| compound | space group | system | method | remark | result |
|---|---|---|---|---|---|
| hexagonal AsNiPZr2(11-20) | P63/mmc | 3.8 Å thick | HSE06 hybrid DFT | - | calculated energy gap 0.00 eV |
| SrPdSb | P63/mmc | Sn substituting for Sb, 1 in 8 | r2SCAN meta-GGA | - | density of states within about 0.4 eV of the Fermi energy 0.628 states/eV per atom |
| tetragonal Hf2NiSi2(100) | P4/mbm | 12.3 Å thick | mBEEF | - | workfunction 3.81 eV |
| rhombohedral Se5Te2Zn7 | R3m | Vac_Zn[0] (site 7 of 7), 42 atoms/cell | r2SCAN meta-GGA | - | calculated widest gap in the density of states around EF 1.177 eV; calculated HOMO-LUMO gap 0.000 eV |
| cubic Co4RhTa | F-43m | Hf_Ta, 1 of 4 replaced | r2SCAN+rVV10 | - | substitution energy E_sub -0.61 eV |
| Hf2Au8Zn | C2/m | neutral Zn interstitial, 33-atom cell | r2SCAN+SOC | - | density of states within about 0.4 eV of the Fermi energy 0.327 states/eV per atom |
| hexagonal Cu2Hf3Zn3 | P-62m | Cd_Cu, 1 of 6 replaced | OFR2 | doubtful: it includes the strain energy of another functional's geometry | substitution energy E_sub 1.10 eV |
| tetragonal BGaNa2O4 | I-4 | - | TASK | - | calculated energy gap 6.18 eV |
| monoclinic Hg6SeTe5 | P2 | Te_Hg[0] (site 2 of 4), 24-atom host supercell, chemical potentials taken from the elemental phases | DFT-LDA | doubtful: it includes the strain energy of another functional's geometry | E_f 1.09 eV |
| monoclinic As2Pd8Pt | C2/m | - | r2SCAN meta-GGA | - | minimum interatomic distance 2.403 Å |
| NbO4Rh | - | (001)-oriented film, ca. 13 Å thick, in the ordered crystal's own setting, outermost O sites occupied by Se | TM | - | ionization energy 5.39 eV |
| tetragonal Co2Fe4SiSn | P-4m2 | - | PET-OMat-S (machine-learned potential) | - | bulk modulus 191 GPa |
| MgZnSeTe | R3m | neutral Zn vacancy, 28-atom cell | r2SCAN meta-GGA | - | average outward displacement of the defect's nearest neighbors 0.025 Å; maximum host-atom displacement 0.325 Å |
| stannite-type Cu2HgSnTe4 | - | Mg_Hg, 1 of 4 replaced | SevenNet-l3i5 (machine-learned potential) | - | substitution energy E_sub -1.31 eV |
| alpha-PbO2-type GeO2 | Pbcn | V substituting for Ge, 1 in 8 | HSE06 hybrid DFT | - | calculated HOMO-LUMO gap 2.823 eV; cell spin magnetic moment 1 μB; max. atomic spin moment ms 0.852 μB |
| Sr2AgO2Br | R-3m | Pb substituting for Ag, 1 in 4 | r2SCAN meta-GGA | - | cell spin magnetic moment 1 μB; max. atomic spin moment ms 0.084 μB |
| LuCuSi | P63/mmc | Ca substituting for Lu, 1 in 8 | r2SCAN meta-GGA | - | substitution energy E_sub 0.70 eV |
| orthorhombic CoIrNiW | Ama2 | - | MACE-MPA-0 (machine-learned potential) | - | bulk modulus 300 GPa |
| Ba2HfO4 | I4/mmm | (001) surface, 13.3 Å film | PBE0@PBE | - | calculated minimum direct band gap 4.924 eV |
| orthorhombic Br2Cl2Re | Immm | Br_i[0], 30-atom host supercell, chemical potentials taken from the elemental phases | DFT-LDA | doubtful: it includes the strain energy of another functional's geometry | E_f 0.31 eV |
| tetragonal As2BaPt2(100) | I4/mmm | 8.9 Å thick | r2SCAN meta-GGA | - | ⟨dNN⟩ 2.661 Å; film thickness (nucleus to nucleus) 7.106 Å; minimum interatomic distance 2.425 Å |
| KFeF3 | Pm-3m | Ba substituting for K, 1 in 8 | r2SCAN meta-GGA | doubtful: the cells may be in different spin or electronic states, so their differences needn't come from the stated change | density of states within about 0.4 eV of the Fermi energy 0.386 states/eV per atom |
| rhombohedral BaMg2O8P2 | R-3 | - | evGW0@r2SCAN | - | calculated widest gap in the density of states around EF 8.682 eV; calculated HOMO-LUMO gap 8.682 eV |
| monoclinic Bi4GeSnTe8 | P2/m | freestanding sheet, 1 monolayer | r2SCAN meta-GGA | - | electron affinity (EA) 4.17 eV |
| orthorhombic Br3ClCs2Hg(100) | Immm | 5.4 Å thick | DFT (PBEsol) | - | electron affinity (EA) 3.83 eV |
| tetragonal Na3TaS4 (sodium tetrathiotantalate) | I-42m | Ru_Ta, 1 of 5 replaced | r2SCAN+rVV10 | doubtful: it includes the strain energy of another functional's geometry | substitution energy E_sub 4.63 eV |
| NaMg2InSe4 | Ama2 | - | mBEEF | - | E_form -1.15 eV/atom |
| orthorhombic AuCsPRb | Ama2 | - | HSE06 hybrid DFT | - | mean atomic volume 33.9 Å³ per atom |
| Mg3Y2Co2 | Cmmm | - | PET-OMat-S (machine-learned potential) | - | E_form -0.15 eV/atom |
| hexagonal Bi2S6Ta3 | P63/mcm | Mo_Bi, 1 of 8 replaced | DFT (PBEsol) | doubtful: two programs disagree under PBEsol | density of states within about 0.4 eV of the Fermi energy 0.379 states/eV per atom; cell spin magnetic moment 2.815 μB; max. atomic spin moment ms 2.451 μB |
| tetragonal CaMg14Zr | P4/mmm | Zr_Mg[0] (site 1 of 5), 32-atom host supercell, chemical potentials taken from the elemental phases | r2SCAN meta-GGA | - | E_f 0.09 eV |
| cubic CdCl6Cs2Sn | Fm-3m | I_Cl, 1 of 18 replaced | r2SCAN meta-GGA | - | substitution energy E_sub 1.02 eV |